Q: What does r²SCANh give for AgCuIn2Te3S in No. 8 (remark: doubtful: it includes the strain energy of another functional's geometry)?
A: The enthalpy of mixing ΔH_mix from the I-42m end members AgCuIn2S4 and AgCuIn2Te4 is 19.38 meV/atom.